ordered Al0.625In0.375 in Amm2, No. 38 was studied in rev-vdW-DF2 (remark: doubtful: it includes the strain energy of another functional's geometry), where its ΔE_mix vs. P63/mmc Al and P63/mmc In equals 138.9 meV per atom.